Calculated properties

1. gas-phase negative ion formation via e⁻ + GeBrI → GeBr + I⁻: CCSD(T)//ωB97X-D3(BJ) (remark: not checked against measurements) thermodynamic energy threshold E_thr at 0 K -0.29 eV
2. dissociative (e,2e) reaction of gas-phase TiOI leading to neutral TiI and the O⁺ ion: B2GP-PLYP-D3(BJ)//ωB97X-D3(BJ) (remark: not checked against measurements) thermodynamic energy threshold E_thr at 0 K 20.91 eV
3. gas-phase dissociative ionization e⁻ + BMe(OH)2 → BMe(OH)⁺ + OH + 2 e⁻: PBE0-D3(BJ)//ωB97X-D3(BJ) (remark: not checked against measurements) thermodynamic energy threshold E_thr at 0 K 12.39 eV
4. the gas-phase dissociative electron attachment e⁻ + 4-MeOC6H4NH2 → C7H7O (SMILES COc1cc[c]cc1) + NH2⁻, parent molecule: 4-methoxyaniline: ωB97M-V//ωB97X-D3(BJ) (remark: not checked against measurements) thermodynamic energy threshold E_thr at 0 K 3.81 eV
5. the gas-phase ion-pair formation e⁻ + PCl → P⁺ + Cl⁻ + e⁻: ωB97M-V//ωB97X-D3(BJ) (remark: not checked against measurements) thermodynamic energy threshold E_thr at 0 K 10.10 eV
6. the gas-phase dissociative electron attachment e⁻ + BMe2F → BMe2 + F⁻: PBE0-D3(BJ)//ωB97X-D3(BJ) (remark: not checked against measurements) thermodynamic energy threshold E_thr at 0 K 3.89 eV
7. polar dissociation of an isolated ReCl₂ molecule to ReCl⁺ and Cl⁻ by electron impact: ωB97M-V//ωB97X-D3(BJ) (remark: not checked against measurements) thermodynamic energy threshold E_thr at 0 K 8.80 eV
8. gas-phase dissociative ionization e⁻ + GaH3(OMe2) → GaH2(OMe2)⁺ + H + 2 e⁻: CCSD(T)//ωB97X-D3(BJ) (remark: not checked against measurements) thermodynamic energy threshold E_thr at 0 K 9.00 eV
9. gas-phase dissociative electron attachment e⁻ + Ni(dmamp) → Ni⁻ + dmamp, dmamp: 1-dimethylamino-2-methyl-2-propoxo: ωB97M-V//ωB97X-D3(BJ) (remark: not checked against measurements; the double hybrid and the other functionals disagree) thermodynamic energy threshold E_thr at 0 K 2.69 eV
10. gas-phase dissociative electron attachment e⁻ + TaMeCl3 → TaMeCl2 + Cl⁻: r2SCAN-D4//ωB97X-D3(BJ) (remark: not checked against measurements; a ground state's spin is unsure) thermodynamic energy threshold E_thr at 0 K 1.14 eV
11. the gas-phase ion-pair formation e⁻ + As(SiH3)3 → As(SiH3)2⁻ + SiH3⁺ + e⁻: CCSD(T)//ωB97X-D3(BJ) (remark: not checked against measurements) thermodynamic energy threshold E_thr at 0 K 8.73 eV
12. electron-attachment-induced PH₃ loss from gas-phase Co(CO)(NO)(PH₃) giving Co(CO)(NO)⁻: PBE0-D3(BJ)//ωB97X-D3(BJ) (remark: not checked against measurements) thermodynamic energy threshold E_thr at 0 K -0.34 eV
13. the gas-phase dissociative ionization e⁻ + COBr2 → CBr2 + O⁺ + 2 e⁻: B2GP-PLYP-D3(BJ)//ωB97X-D3(BJ) (remark: not checked against measurements) thermodynamic energy threshold E_thr at 0 K 20.93 eV
14. gas-phase EI fragmentation pathway Co(C₂H₄)₂ + e⁻ → [Co(C₂H₄)]⁺ + C₂H₄ + 2e⁻: PBE0-D3(BJ)//ωB97X-D3(BJ) (remark: not checked against measurements; the double hybrid and the other functionals disagree) thermodynamic energy threshold E_thr at 0 K 7.86 eV
15. the gas-phase dissociative ionization e⁻ + SnMe3(CF3) → SnMe3⁺ + CF3 + 2 e⁻: PBE0-D3(BJ)//ωB97X-D3(BJ) (remark: not checked against measurements) thermodynamic energy threshold E_thr at 0 K 9.18 eV
16. gas-phase dissociative ionization e⁻ + MoO2(OMe) → MoO2 + OCH3⁺ (rearranged) + 2 e⁻: CCSD(T)//ωB97X-D3(BJ) (remark: not checked against measurements; some of this molecule's thresholds have a large triples correction) thermodynamic energy threshold E_thr at 0 K 11.69 eV
17. gas-phase reaction of Zr(OH) with a free electron to produce Zr and the OH⁻ anion: CCSD(T)//ωB97X-D3(BJ) (remark: not checked against measurements; an atom's spin-orbit lowering may be too small) thermodynamic energy threshold E_thr at 0 K 3.52 eV
18. the gas-phase dissociative ionization e⁻ + RuO2(OH)2 → RuO(OH)2⁺ + O + 2 e⁻: CCSD(T)//ωB97X-D3(BJ) (remark: not checked against measurements; some of this molecule's thresholds have a large triples correction) thermodynamic energy threshold E_thr at 0 K 13.50 eV
19. gas-phase dissociative ionization e⁻ + AlPhCl → AlPh⁺ + Cl + 2 e⁻: PBE0-D3(BJ)//ωB97X-D3(BJ) (remark: not checked against measurements) thermodynamic energy threshold E_thr at 0 K 11.14 eV
20. gas-phase ion-pair formation e⁻ + BMe2(OEt) → BMe(OEt)⁺ + CH3⁻ + e⁻: PBE0-D3(BJ)//ωB97X-D3(BJ) (remark: not checked against measurements) thermodynamic energy threshold E_thr at 0 K 9.95 eV
21. the gas-phase dissociative ionization e⁻ + HfH3Cl → HfH2Cl + H⁺ + 2 e⁻: PBE0-D3(BJ)//ωB97X-D3(BJ) (remark: not checked against measurements) thermodynamic energy threshold E_thr at 0 K 16.85 eV
22. the gas-phase ion-pair formation e⁻ + Ti(SiH3)(OMe)3 → Ti(SiH3)(OMe)2⁺ (rearranged) + OCH3⁻ + e⁻: PBE0-D3(BJ)//ωB97X-D3(BJ) (remark: not checked against measurements; a ground state's spin is unsure) thermodynamic energy threshold E_thr at 0 K 9.58 eV
23. dissociative (e,2e) reaction of gas-phase ClCN leading to neutral CN and the Cl⁺ ion, parent molecule: cyanogen chloride: CCSD(T)//ωB97X-D3(BJ) thermodynamic energy threshold E_thr at 0 K 17.20 eV
24. dissociative ionization of gas-phase SiF₂Br by electron impact to give SiFBr⁺ + F + 2e⁻: CCSD(T)//ωB97X-D3(BJ) (remark: not checked against measurements) thermodynamic energy threshold E_thr at 0 K 14.47 eV